Computed values

[r2SCAN+rVV10] monoclinic (P21/c) Hf0.5Zr0.5O2 with La on 12.5% of the cation sites, Ti on 6.25% of the cation sites and compensating vacancies on 3.12% of the O sites, stress-free, one quasi-random Hf13Zr13La4Ti2O62 cell: mean Ti bond length = 1.968 Å
[r2SCAN+rVV10] Y,Ti-codoped polar orthorhombic (Pca2_1) HfO2 with Y on 12.5% and Ti on 6.25% of the cation sites and compensating vacancies on 3.12% of the O sites, stress-free, one quasi-random Hf26Y4Ti2O62 cell (remark: the polar phase is strongly distorted): mean Ti bond length = 1.957 Å